HSE06 hybrid DFT run on HP-bismuth sesquioxide (space group #159) finished: computed E_g^dir = 2.63 eV [lab value: Bi2O3 (β, tetragonal, P-421c): band gap 2.58 eV]
r2SCAN+U run on LiVSiO₄ (space group #62) finished: mean atomic volume = 9.9 Å3/atom
r2SCAN meta-GGA run on α-Sr3(PO4)2 (space group R-3m) finished: shear modulus G = 49 GPa, elastic modulus = 127 GPa
r2SCAN+rVV10 run on BaAl₃Si (space group #107) finished: compression modulus = 60 GPa
r2SCAN+rVV10 run on MgCd₂Te₃ (space group #9) (remark: without LO-TO splitting) finished: top zone-centre optical mode = 259 cm^-1
r2SCAN meta-GGA run on HgAl₄As₄S (space group #160) finished: shear modulus G = 38 GPa, elastic modulus = 98 GPa
r2SCAN meta-GGA run on MgSbF₅ (space group #14) finished: computed E_g^dir = 4.71 eV
r2SCAN+rVV10, from the optical spectrum run on BaSn₂Bi (space group #123) finished: ħω_p (Drude) = 6.50 eV
r2SCAN meta-GGA run on MnFe₃(221) surface (space group #223) finished: surface energy σ = 2.47 J m-2
r2SCAN meta-GGA run on Ba3TeO4Br2 (space group Amm2), (110) surface finished: surface energy σ = 0.62 J m-2
linear response in r2SCAN run on ZrPd₂Cu (space group #139) finished: EPC constant λ (r2SCAN, SOC-corrected where applicable) = 0.19
r2SCAN meta-GGA run on Ac5Pd2O12 (space group C2/m), (11-2) surface finished: E_vac − E_F = 4.94 eV
r2SCAN meta-GGA run on LaMg₂Bi₂ (space group #164) finished: calculated density = 6.51 g/cm3, E_compound − E_competing phases = 51 meV/atom, atomization energy per atom = 3.03 eV per atom, total DOS at the Fermi energy = 0.52 per eV per atom
HSE06 hybrid DFT run on BeAl2SiN4 (space group I-42m), temperature: 300 finished: BTE-calculated κ_latt in the direction of easiest heat flow at room temperature (DFT-HSE06) = 126.75 W/mK, direction-averaged LTC in the isotopically pure limit at room temperature (phonon BTE at the HSE06 level) = 115.27 W/mK, relative weight of the four-phonon channel in the scattering of phonons that carry heat, from HSE06-based Boltzmann transport at room temperature = 2.3 %, phonon mean free path at 50% cumulative lattice thermal conductivity at room temperature (BTE, HSE06) = 135.3 nm, lattice contribution to the a-axis thermal conductivity at room temperature (HSE06 + BTE) = 107.74 W/mK, lattice thermal conductivity along the b axis at room temperature from the Boltzmann transport equation with HSE06 = 107.74 W/mK
r2SCAN meta-GGA run on CuSc₅S₈(311) surface (space group #216) finished: surface energy σ = 0.56 J m-2
r2SCAN meta-GGA run on Sr₂InF₇ (space group #14) finished: compression modulus = 74 GPa
HSE06+D3 run on Bi₄CdTe₇ (space group #164) finished: net magnetization = 0.00 μB per atom
strained cells' stresses (r2SCAN) run on ordered ZnSe₀.₂S₀.₈ (space group #82), temperature: 900, bands: hse06, carriers: electrons, doping: 19 finished: P-wave modulus M as provided to AMSET = 122 GPa
r2SCAN meta-GGA run on HfZr₄N (space group #15) finished: computed band gap = 0.00 eV
G0W0 with spin-orbit coupling run on BiGa2Se4 (space group P4/nnc) finished: computed band gap = 2.37 eV
r2SCAN meta-GGA run on ordered Ta₁.₅Nb₀.₅C (space group #156) finished: computed band gap = 0.00 eV
r2SCAN meta-GGA run on Y3RuGe2 (space group Pnma) finished: calculated density = 6.17 g/cm3, E_compound − E_competing phases = 46 meV/atom, atomization energy per atom = 5.21 eV per atom, total DOS at the Fermi energy = 0.58 per eV per atom
HSE06 hybrid DFT run on BaSrLaBiO6 (space group P-1) finished: E_form = -2.39 eV per atom
the Bethe-Salpeter equation for an X-ray absorption spectrum (on r2SCAN's bands) run on RbH₃P₂O₆ (space group #2) finished: P K-edge XANES first-peak cross section (BSE) = 0.50 Mb
r2SCAN+rVV10 run on Sc3TlO (space group Pm-3m), (110) surface finished: E_vac − E_F = 3.36 eV
r2SCAN+rVV10 run on PbHgSe (space group #67) finished: energy width of the hyperbolic regime = 0.00 eV, CIELAB chroma C*_ab = 10, CIE L* = 75.5, CIELAB red–green component = 1, b* = -10, minimum ħω_p over polarizations = 2.23 eV
r2SCAN, with independent particles run on antiperovskite Y₃SnC finished: imaginary part of the film's refractive index at 193 nm = 1.55, thin-film refractive index (n) at λ = 193 nm = 1.06, thickness giving an optical density (OD) of 3 at a wavelength of 193 nm = 72 nm
r2SCAN meta-GGA run on Y11Ge10 (space group I4/mmm) finished: ratio of the two largest principal plasma energies (smaller/larger) = 1, flat-surface solar absorptance = 51 %, light transmittance τ_v of a layer of thickness 10 nm under daylight illumination = 24.5 %, −ε_1/ε_2 at 555 nm = 0.00, reflectance (555 nm) = 48 %, reflectance difference between polarizations at 555 nm = 5 points
r2SCAN meta-GGA run on Gd₃AlO₆ (space group #2) finished: largest local moment = 6.85 μB, volume magnetization μ_0M = 0.00 T, energetic preference for ferromagnetism over the lowest-lying alternative ordering = -4 meV per magnetic atom
r2SCAN+rVV10 run on Ga2SnTe (space group I-42d) finished: E_form = -0.17 eV per atom
r2SCAN+U run on KCrO2 (space group R-3m), (10-11) surface finished: surface energy σ = 0.89 J m-2
r2SCAN meta-GGA run on titanium tin carbide MAX phase finished: calculated density = 6.32 g/cm3, E_compound − E_competing phases = -40 meV/atom, atomization energy per atom = 5.86 eV per atom, total DOS at the Fermi energy = 0.43 per eV per atom [lab value: density 6.36 g/cm³ (211 MAX phase, theoretical density from lattice parameters)]